First-principles data

ωB97X-D3(BJ) run on SiHCl3 + Ga(CH3)3 → SiCl3CH3 + GaH(CH3)2 TS (ligand exchange, gas phase), singlet reaction channel finished: absolute value of the imaginary frequency = 46 cm⁻¹, Si–Ga distance for the extra bond between the two reactants = 2.70 Å, Si-Ga Mayer bond order (extra bond between the reactants) = 0.25, q_Hirshfeld (first reactant fragment) = -0.24 e
ωB97X-D3(BJ) run on the transition state of the gas-phase ligand exchange NbBr5 + SiH(CH3)3 → NbHBr4 + SiBr(CH3)3, singlet path finished: absolute value of the imaginary frequency = 146 cm⁻¹, Nb–Si distance for the extra bond between the two reactants = 3.37 Å, Nb-Si Mayer bond order (extra bond between the reactants) = 0.17, q_Hirshfeld (first reactant fragment) = -0.08 e
ωB97X-D3(BJ) run on the transition state of the gas-phase protolysis Ta(CH3)(NH2)2Cl2 + NH3 → Ta(NH2)3Cl2 + CH4, singlet path finished: absolute value of the imaginary frequency = 1410 cm⁻¹, Ta–H distance for the extra bond between the two reactants = 2.09 Å, Ta-H Mayer bond order (extra bond between the reactants) = 0.15, q_Hirshfeld (first reactant fragment) = -0.03 e
B3LYP-D4/C-PCM run on first transition state in the aqueous cleavage of the Ga-O bond of Ga(OH)2(H2O)-OZn(OH)(H2O)2 (a cluster model of an oxide of In, Ga, Zn or Sn, such as IGZO or ITO) by oxalic acid, 3 further explicit waters, etchant at 1 mol/L, a path on which the metal first binds the new group; at this point: Ga-O forms finished: absolute value of the imaginary frequency = 44 cm⁻¹
ωB97X-D3(BJ) run on activated complex in the gas-phase protolytic reaction between BBr3 and (CH3)2NNH2 that yields BBr2NHN(CH3)2 and HBr, singlet reaction channel finished: absolute value of the imaginary frequency = 410 cm⁻¹, q_Hirshfeld (first reactant fragment) = -0.32 e
ωB97X-D3(BJ) run on transition state of the gas-phase abstraction Ru(PhEt)(chd) + F → Ru(cyclo[CH2CHCHCHCHCH])(PhEt) + HF, doublet path; PhEt: ethylbenzene, chd: 1,3-cyclohexadiene finished: absolute value of the imaginary frequency = 413 cm⁻¹, q_Hirshfeld (first reactant fragment) = 0.48 e, summed atomic spin populations Σρ_spin of the reactant 1 fragment = 0.97
ωB97X-D3(BJ) run on transition state of the gas-phase reaction Hf(CH3)2Cp2 + HOSiH2OSiH2OH → Hf(OSiH2OSiH2OH)(CH3)Cp2 + CH4, singlet path; path: direct proton transfer from the second OH; second reactant: a molecular model of a pair of neighbouring silanols; surface modeled: silica finished: absolute value of the imaginary frequency = 515 cm⁻¹, C–H distance for the extra bond between the two reactants = 1.53 Å, C-H Mayer bond order (extra bond between the reactants) = 0.37, q_Hirshfeld (first reactant fragment) = 0.11 e
ωB97X-D3(BJ) run on transition state of the gas-phase insertion TaH3Cp2 + SiCl2 → TaH2(SiHCl2)Cp2, singlet reaction channel finished: absolute value of the imaginary frequency = 155 cm⁻¹, q_Hirshfeld (first reactant fragment) = 0.39 e
ωB97X-D3(BJ) run on Nb(CH3)3F2 + Al(CH3)3 → Nb(CH3)4F + Al(CH3)2F TS (ligand exchange, gas phase), step 2 of the 2-step singlet mechanism finished: absolute value of the imaginary frequency = 46 cm⁻¹, q_Hirshfeld (first reactant fragment) = -0.09 e
ωB97X-D3(BJ) run on transition state of the gas-phase insertion WH2Cp2 + GeH2 → WH(GeH3)Cp2, singlet reaction channel finished: absolute value of the imaginary frequency = 746 cm⁻¹, q_Hirshfeld (first reactant fragment) = 0.31 e
ωB97X-D3(BJ) run on first-order saddle point along the gas-phase silylation pathway from SiBr4 + Si2Cl6 to SiBr3SiCl3 + SiBrCl3, singlet reaction channel finished: absolute value of the imaginary frequency = 176 cm⁻¹, q_Hirshfeld (first reactant fragment) = 0.33 e
ωB97X-D3(BJ) run on activated complex in the gas-phase protolytic reaction between WOCl4 and CH3CH2OH that yields WO(CH3CH2O)Cl3 and HCl, singlet reaction channel finished: absolute value of the imaginary frequency = 873 cm⁻¹, q_Hirshfeld (first reactant fragment) = -0.13 e
ωB97X-D3(BJ) run on transition state of the gas-phase ligand exchange Co(EtCp)2 + AlH3 → CoH(EtCp) + AlH2(EtCp), doublet path, step 2 of 2 finished: absolute value of the imaginary frequency = 166 cm⁻¹, Co–Al distance for the extra bond between the two reactants = 2.37 Å, Co-Al Mayer bond order (extra bond between the reactants) = 0.44, Co–H distance for the extra bond between the two reactants = 1.96 Å, Co-H Mayer bond order (extra bond between the reactants) = 0.23, q_Hirshfeld (first reactant fragment) = 0.03 e
ωB97X-D3(BJ) run on activated complex in the gas-phase protolytic reaction between PtCl2(CO)2 and CH3CH2OH that yields Pt(CH3CH2O)Cl(CO)2 and HCl, singlet reaction channel finished: absolute value of the imaginary frequency = 132 cm⁻¹, q_Hirshfeld (first reactant fragment) = -0.08 e
ωB97X-D3(BJ) run on transition structure for forming WF5 and GeH3F from WF6 and GeH3 by gas-phase abstraction, S = 1/2 pathway finished: absolute value of the imaginary frequency = 472 cm⁻¹, W–Ge distance for the extra bond between the two reactants = 3.82 Å, W-Ge Mayer bond order (extra bond between the reactants) = 0.20, q_Hirshfeld (first reactant fragment) = -0.12 e, summed atomic spin populations Σρ_spin of the reactant 1 fragment = 0.31
B3LYP-D4/C-PCM run on second activated complex formed when an aqueous HF2⁻ ion cleaves the titanium–oxygen bond of the TiO2 model compound Ti(OH)3-OTi(OH)3, 3 further explicit waters, etchant at 1 mol/L, a path on which the metal first binds the new group; at this point: Ti-F forms finished: absolute value of the imaginary frequency = 162 cm⁻¹, incipient Ti–F bond length = 2.393 Å, ∠(forming bond, bond to LG) = 90 deg
ωB97X-D3(BJ) run on transition state of the gas-phase reaction CoCp2 + Si(NH2)4 → Co(NH2)Cp + Si(NH2)3(cyclo[CHCHCHCHCH]), quartet path; second reactant: a molecular model of an amino group; surface modeled: silicon nitride (remark: another of the model's groups binds in the highest saddle, which may lie too low) finished: absolute value of the imaginary frequency = 181 cm⁻¹, Co–N distance for the extra bond between the two reactants = 2.10 Å, Co-N Mayer bond order (extra bond between the reactants) = 0.47, q_Hirshfeld (first reactant fragment) = -0.13 e, summed atomic spin populations Σρ_spin of the reactant 1 fragment = 2.86
ωB97X-D3(BJ) run on transition state of the gas-phase protolysis Rh(CH2CHCHCH2)Cp + PH3 → Rh(CH2CHCHCH2)(PH2) + CpH, singlet reaction channel finished: absolute value of the imaginary frequency = 1223 cm⁻¹, q_Hirshfeld (first reactant fragment) = 0.01 e
ωB97X-D3(BJ) run on transition state for the oxidative addition reaction RhCl3 + N2H4 → Rh(NH2)2Cl3 in the gas phase, step 2 of the 2-step singlet mechanism (remark: spin-contaminated) finished: absolute value of the imaginary frequency = 484 cm⁻¹, q_Hirshfeld (first reactant fragment) = -0.44 e, magnitude of the net spin population on the first reactant's atoms = 0.27
ωB97X-D3(BJ) run on activated complex in the gas-phase protolytic reaction between HfCl4 and CH3CH2OH that yields Hf(CH3CH2O)Cl3 and HCl, singlet reaction channel finished: absolute value of the imaginary frequency = 345 cm⁻¹, q_Hirshfeld (first reactant fragment) = -0.04 e
ωB97X-D3(BJ) run on transition state of the gas-phase protolysis Ni(EtCp)2 + HCOOH → Ni(EtCp)(HCOO) + EtCpH, triplet path; EtCpH: 1-ethylcyclopentadiene finished: absolute value of the imaginary frequency = 1484 cm⁻¹, q_Hirshfeld (first reactant fragment) = 0.10 e, summed atomic spin populations Σρ_spin of the reactant 1 fragment = 1.94
ωB97X-D3(BJ) run on transition state for the oxidative addition reaction IrCl3 + HI → IrHCl3I in the gas phase, via the spin-triplet route finished: absolute value of the imaginary frequency = 620 cm⁻¹, q_Hirshfeld (first reactant fragment) = -0.24 e, summed atomic spin populations Σρ_spin of the reactant 1 fragment = 2.00
ωB97X-D3(BJ) run on transition state of the gas-phase reaction Hf(CH3O)(MeCp)2(CH3) + cyclo[CH2SiH2CH2SiH2] → Hf(CH2SiH2CH2SiH2(cyclo[CHCHCHCHC(CH3)]))(CH3O)(MeCp)(CH3), singlet path; second reactant: a molecular model of a carbosilane ring of two Si; surface modeled: a low-k organosilicate (remark: another of the model's groups binds in the highest saddle, which may lie too low) finished: absolute value of the imaginary frequency = 195 cm⁻¹, Hf–Si distance for the extra bond between the two reactants = 2.98 Å, Hf-Si Mayer bond order (extra bond between the reactants) = 0.26, Hf–H distance for the extra bond between the two reactants = 2.17 Å, Hf-H Mayer bond order (extra bond between the reactants) = 0.20, C–Si distance for the extra bond between the two reactants = 2.52 Å
ωB97X-D3(BJ) run on transition state of the gas-phase protolysis Ru(Me-amd)2(CO)2 + (CH3)2NNH2 → Ru(CH3N(CH3)NH)(Me-amd)(CO)2 + HMe-amd, singlet path; HMe-amd: N,N'-dimethylacetamidine, Me-amd: N,N'-dimethylacetamidinate finished: absolute value of the imaginary frequency = 1014 cm⁻¹, q_Hirshfeld (first reactant fragment) = 0.01 e